Task: estimate the rev-vdW-DF2 result for the band of the symmetric Ru-C stretch of CH bonded to two C and Ru (one mode per cell) at the reacting site after the step RuCp2 → Ru(C5H5)* + C5H5* on bare Cu(111) (0.9 nm² cell) (remark: the product may have lower forms).
Answer: mean length of the stretching bonds 2.168 Å

Task: estimate the rev-vdW-DF2 result for the band of the antisymmetric Ru-O stretch of O bonded to two Ru (one mode per cell) at the reacting site after the step RuO4 → RuO3* + O* on pristine Ru(0001) slab (1.0 nm² cell) (remark: the product may have lower forms).
Answer: mean length of the stretching bonds 1.936 Å